Calculated properties

- PtPdSe2TeS, sheet: GGA-PBE energy of mixing from PtPdSe2S2 and PtPdSe2Te2 as such sheets 7.662 meV/atom